HISS run on layered LiRhO2, sodium replacing lithium (Na_Li), 1/13 substitution finished: calculated largest spacing between adjacent energy levels near the Fermi level = 4.444 eV, calculated energy gap between occupied and unoccupied states = 4.444 eV